Formula  Symmetry  Functional  Remark  ΔE_f [eV atom⁻¹]
GaAl4P2Sb3  Cm, no. 8  HSE06  -  -0.40
WCuAl  P3_112, no. 151  optB88-vdW  doubtful: it includes the strain energy of another functional's geometry  0.22
La6Co2N  C2/m, no. 12  BEEF-vdW  doubtful: it includes the strain energy of another functional's geometry  -0.29
Pd4Cu3Ga2  P-3m1, no. 164  PBEsol  -  -0.42
CdBe2Se3  Cc  PBEsol  -  -0.68
ordered InP0.4Sb0.6  Imm2, no. 44  PET-OMat-S (machine-learned potential)  -  -0.13
La8Zn  I4/mmm, no. 139  r2SCAN+SOC  doubtful: it includes the strain energy of another functional's geometry  0.00
Y6MnAs2  P-62m  MACE-MPA-0 (machine-learned potential)  -  -0.62